compound	symmetry	theory	remark	hole mass (harmonic mean over directions) [m_e]
monoclinic AlBN2	Cm, monoclinic	r2SCAN+rVV10	doubtful	0.943